Simulation summary

(100) Fe₇Ni₃ surface (space group C2/m, No. 12), 6.3 Å film by DFT-HSE06 → work function 4.27 eV
ST12 germanium, substitutional Ta (site 2 of 2), 2.08% Ta by DFT-r2SCAN → lattice constant a 5.966 Å, lattice constant c 7.044 Å, mean distance from the doped site to its 4 nearest neighbours 2.583 Å, change in volume per atom -0.211 %
(100) Y₄SiAs₂Se surface (space group I-4m2, No. 119), 11.5 Å film by SOGGA → density of states within about 0.2 eV of the Fermi level 0.193 states/eV per atom
(100) Ta₃TiC₄ surface (space group I4/mmm, No. 139), 4.4 Å film by DFT-r2SCAN → mean distance to the nearest neighbour 2.140 Å, distance between the film's outermost nuclei 2.381 Å, shortest distance between two atoms 2.103 Å
Nb₅Pt₄Cu (space group P4/mmm, No. 123) by DFT-PBEsol (remark: without LO-TO splitting) → highest zone-center phonon frequency 245 cm-1
Ti₆In₆P₂N (space group C2/m, No. 12) by DFT-r2SCAN → mean distance from N to its 6 nearest neighbours 2.107 Å, mean distance from P to its 6 nearest neighbours 2.382 Å
Hf₅FeSb₂ (space group C2/c, No. 15), Zn-for-Fe substitution, 1 in 4 by DFT (LDA) → density of states within about 0.4 eV of the Fermi level 0.935 states/eV per atom
Hf₃Zr₃PdSb₂ (space group P31m, No. 157), neutral Hf vacancy, 27-atom cell by r²SCAN+rVV10 → density of states within about 0.4 eV of the Fermi level 0.715 states/eV per atom
CsKPdH4 (space group I-4m2), (100) surface, 9.1 Å film by r²SCAN+D3(BJ)-ATM → calculated smallest direct gap 3.051 eV
(11-20) Ge₅S₂Se₂Te surface (space group R3m, No. 160), 5.9 Å film by DFT-HSE06 → ionization energy 5.36 eV
Au₁₀Zn₂Bi (space group P-1, No. 2), neutral C in an interstitial position, 26-atom cell by HSEsol → density of states within about 0.4 eV of the Fermi level 0.259 states/eV per atom
Cd₂SiGePAs₃ (space group P1, No. 1) by DFT-PBEsol → volume 23.6 Å³/atom
MgHgS₂ (space group R-3m, No. 166) by r²SCAN+D3(BJ) → calculated smallest direct gap 2.445 eV
(001) K₂Na₂ThO₄ surface (space group C2/m, No. 12), 7.1 Å film by DFT-HSE06 → electron affinity 0.84 eV
Sr5PtAg2 (space group P-1), Pd substituting for Pt, 1 in 4 by DFT (LDA) → density of states within about 0.4 eV of the Fermi level 0.573 states/eV per atom
Ta₃Ru (space group Fm-3m, No. 225), neutral Ta vacancy (next to 4 Ru and 4 Ta), 32-atom cell by HSE12s → density of states within about 0.4 eV of the Fermi level 0.646 states/eV per atom
TlCrF₆ (space group R-3, No. 148), neutral Cr antisite on the Tl site, 32-atom cell by DFT (LDA) → net spin moment of the cell 15 μB, largest spin moment on one atom 2.777 μB
HfTi₂Ge₂ (space group P4/mbm, No. 127) by DFT-HSE06 → density of states within about 0.4 eV of the Fermi level 0.537 states/eV per atom
(010) SnSi₃ surface (space group Imm2, No. 44), 19.8 Å film, hydrogen-capped by N12-SX → calculated band gap 1.01 eV
SrTeH₂F₄ (space group P-1, No. 2) by TASK (remark: doubtful) → mean electron effective mass 0.51 m_e
(10-11) Ta₃In₂Se₆ surface (space group R32, No. 155), 10.1 Å film by vdW-DF3-opt1 → work function 4.28 eV
AgInP2Se6 (space group P-31c), sheet, 4 layers by HISS → electron affinity 4.40 eV
InAl₂N₃ (space group Cc, No. 9), neutral N vacancy (site 2 of 3), 36-atom cell by DFT (LDA) (remark: doubtful: the moment doesn't fit the electron count, so bands are partly filled on this k-mesh) → net spin moment of the cell 0.837 μB, largest spin moment on one atom 0.058 μB
Zr₆FeGaSn (space group P-6, No. 174) by PET-OMat-S (machine-learned potential) → bulk modulus 102 GPa
RhZnSb (space group F-43m) by DFT-PBEsol → density of states within about 0.2 eV of the Fermi level 0.543 states/eV per atom, mean Fermi velocity 7.816 10⁵ m/s, shear modulus (Hill average) 21.32 GPa, Young's modulus (Hill average) 60.51 GPa, elastic constant C11 146.7 GPa, elastic constant C12 113.0 GPa
(101) PtPd₂Al surface (space group I4/mcm, No. 140), 11.1 Å film by DFT-r2SCAN → density of states within about 0.2 eV of the Fermi level 0.552 states/eV per atom
(010) silicon(IV) sulfide surface (space group Pna2₁, No. 33), 11.6 Å film by GW (G0W0 from r²SCAN) → calculated band gap 4.98 eV
K₂MnI₅ (space group I4mm, No. 107) by TM (remark: doubtful) → mean electron effective mass 0.89 m_e
AcFI₂, Te-for-I substitution in a sheet, 1 in 18 by HISS → ionization energy 6.93 eV
Zr₃RuLi₂ (space group P4/mmm, No. 123) by mBEEF → density of states within about 0.4 eV of the Fermi level 0.915 states/eV per atom
(110) TiIrCuAl surface (space group F-43m, No. 216), 6.4 Å film by DFT-PBEsol → density of states within about 0.2 eV of the Fermi level 0.799 states/eV per atom
Zr₂CoSi (space group Pmc2₁, No. 26), neutral Zr vacancy (next to 4 Co and 3 Si), 32-atom cell by HSEsol → density of states within about 0.4 eV of the Fermi level 0.589 states/eV per atom